Simulation summary

We ran BEEF-vdW on Mg2NiO4 in No. 65 and found that its V/N is 10.5 Å³/atom.
When a neutral Zn vacancy (site 1 of 7) in Zn7S5SeTe in R3m (42-atom cell) is calculated with r²SCAN+D3(BJ), the theoretical largest gap near E_F is 1.426 eV and the theoretical energy of the lowest unoccupied state relative to the highest occupied state is 0.000 eV.
We ran MS-PBEl on a neutral Sr vacancy in LiSr2AgO4 in No. 123 (32-atom cell) and found that its M_tot per cell is 2.001 μ_B and its largest single-site spin moment (m_max) is 0.130 μ_B.
When SrPb3Sb2O in Imm2 is calculated with r2SCAN (remark: doubtful: the cell and its end members may not have kept one structure), the ΔE_mix vs. I4mm Sr4Sb2O and I4mm Pb4Sb2O is -48.88 meV per atom.